When a surface W atom (bonded to 10 W, and to 2 C and O of the adsorbate; 0.1 Å above the adsorbate-free surface's top heavy atom) beside the adsorbed product of the step CCTBA → CO* + C11H10Co2O5* (CCTBA dissociates at its Co-C bond) on bare W(110) (coverage 0.88 per nm²) is calculated with RPBE ΔSCF on r2SCAN+rVV10 geometries (remark: its lab check passed, but had no case like this; the product may have lower forms), the core-level W 4f7/2 binding energy (from the Fermi level, calibrated to one measured line) is 31.54 eV and the core-level W 4f7/2 binding-energy shift (relative to the substrate's own line) is 0.14 eV.